Task: estimate the WC result for pyrite-type palladium pernitride (remark: doubtful: it includes the strain energy of another functional's geometry).
Answer: formation energy 0.39 eV/atom